Computed values

| formula | space group | functional | electron-phonon resistivity at 300 K [μΩ·cm] |
|---|---|---|---|
| trigonal Zr-V-Mo compound ZrVMo | P3m1 | r2SCAN | 33.7 |
| TaW3N4 | Cmm2 | PBEsol | 30.3 |
| cubic Mg-Hf-Ru-Cu compound MgHfRuCu | F$\bar{4}$3m | PBEsol | 17.3 |
| SrRuGa3 | I4mm | r2SCAN | 38.9 |